low-density non-crystalline InGaZnO<sub>4</sub> (mass density 4.75 g/cm³), O atom (bonded to 2 Ga and 1 Zn; 3.52 Å from the defect) at an O vacancy (charge +2; the missing O was bonded to 1 In, 1 Ga and 1 Zn; nearest metals In at 2.4 Å, Zn at 2.5 Å, Ga at 3.0 Å, Ga at 3.4 Å and Zn at 3.8 Å) by LAK on r2SCAN geometries (remark: such values missed their lab check; a learned potential made the glass; includes a lasting rearrangement of the glass) -> ¹⁷O quadrupole coupling constant (C_Q) 5.58 MHz
diffusion of the Si self-interstitial along the coincidence interface of tetragonal MoSi2(110) with N-terminated WC-type TaN(0001), 4:9 surface unit cells, twist angle 0.1°, in-plane strain in TaN of 2.8% and 2.5% by r²SCAN (remark: this method missed its lab check; an idealized interface) -> E<sub>seg</sub> relative to the same defect in bulk MoSi<sub>2</sub> (negative = bound) -6.63 eV
wurtzite aluminium nitride, N vacancy (V<sub>N</sub>), charge 0, spin 1/2, about Cs symmetry, nucleus: N with 4 Al at 1.88 to 1.89 Å, 1.88 Å from the atom with the most spin by HSE06 -> smallest-magnitude principal value of the ¹⁴N hyperfine tensor 22.4 MHz, ¹⁴N A-tensor eigenvalue of intermediate magnitude 22.7 MHz, A(¹⁴N) principal value (largest in magnitude) 30.6 MHz, core spin-polarisation contribution to the ¹⁴N Fermi contact term -2.16 MHz
orthorhombic TiSi<sub>2</sub> (titanium disilicide) (Fddd), random substitution of silicon by carbon, 6.2 defects per 100 lattice sites, i.e. 9% of the Si sublattice, static lattice, directionally averaged by LDA + Kubo-Greenwood on PBEsol geometries (remark: not checked against measurements) -> ρ<sub>res</sub> 59.2 μΩ cm, residual resistivity per unit defect concentration 9.6 μΩ cm per % of sites
elemental gallium-I, structure optimized with r2SCAN, axes chosen so that b > c > a by r2SCAN + Boltzmann transport with a constant relaxation time (remark: this method missed its lab check on Hall coefficients for a constant mean free path; a component's sign depends on the scattering that is assumed; so anisotropic that a polycrystal's value can lie far from the mean) -> ordinary low-field Hall coefficient R<sub>H</sub> for B ∥ a at 295 K (negative for electrons) -5.49 ×10⁻¹⁰ m³/C, ordinary Hall coefficient for B ∥ b and ω<sub>cτ</sub> ≪ 1 at 295 K (R<sub>H</sub> < 0 for electrons) -1.21 ×10⁻¹⁰ m³/C, normal Hall coefficient at 295 K in a weak magnetic field parallel to c (negative for n-type conduction) -6.10 ×10⁻¹⁰ m³/C, direction-averaged ordinary low-field Hall coefficient R<sub>H</sub> at 295 K (negative for electrons) -4.27 ×10⁻¹⁰ m³/C
clean anatase TiO<sub>2</sub>(101), surface Ti atom (bonded to 5 O, and to Cl of the adsorbate; 0.7 Å below the adsorbate-free surface's top heavy atom; one of 3 alike) beside the adsorbed product of the step MoO2Cl* → MoO2* + Cl* (earlier: MoO2Cl2 dissociates at its bond to Cl), 0.86 nm⁻² coverage by HSE06 ΔSCF on r2SCAN+rVV10 geometries (remark: its lab check passed, but had no case like this; its calibration, in a metal, may not carry over; the product may have lower forms; less sure for a transition metal in a compound) -> titanium 2p3/2 ionisation energy referred to the adsorbate-free surface's vacuum level after calibration against a single measured line 463.79 eV
Si(100)-(2×1) surface with every surface dimer terminated by one H per atom, etch step (*Si)2(*SiH)SiH + MeOH(g) → (*Si)2(*SiH)Si(OCH3) + H2(g) (MeOH replacing H), A = 1.18 nm² per surface cell by rev-vdW-DF2//r2SCAN+rVV10 (remark: r2SCAN+rVV10 missed its lab check on barriers) -> activation barrier relative to the adsorbed state 1.39 eV, transition-state energy relative to the separated reactants 1.13 eV, barrier for the reverse step, starting from the adsorbed products 1.94 eV, effective barrier including desorption, defined as the largest rise from any state to a later state 1.39 eV
Si-substituted wurtzite Al<sub>0.75</sub>Sc<sub>0.25</sub>N (cation-site fraction 6.25%) with compensating cation vacancies (cation-site fraction 2.08%), (0001) film, biaxial strain ε = -3%, one Al<sub>32</sub>Sc<sub>12</sub>Si<sub>3</sub>N<sub>48</sub> quasirandom cell, no domain walls by r²SCAN (remark: not checked against measurements) -> elastic stiffness coefficient c11 (Voigt notation) 355 GPa, elastic stiffness coefficient c12 (Voigt notation) 171 GPa, elastic stiffness coefficient c13 (Voigt notation) 122 GPa, elastic stiffness coefficient c33 (Voigt notation) 316 GPa, elastic stiffness coefficient c44 (Voigt notation) 80 GPa